First-principles data

compound	case	functional	remark	²H C_Q [MHz]	asymmetry parameter η of the electric field gradient tensor
amorphous InGaZnO4 with a low mass density of 4.75 g cm⁻³	H atom (neighbours In at 1.78 Å (which has 4 O); nearest O at 2.72 and 2.74 Å) at an O vacancy holding one H (charge -1; as H on metal; the missing O was bonded to 3 In; nearest metals In at 2.0 Å, In at 2.6 Å, In at 2.9 Å, Zn at 3.1 Å and In at 3.6 Å)	HSE06 on r²SCAN geometries	such values missed their lab check, which had only other elements; a learned potential made the glass; metals trap two of the electrons, and in HSE06 such forms are almost never as stable as charge +1	0.050	0.17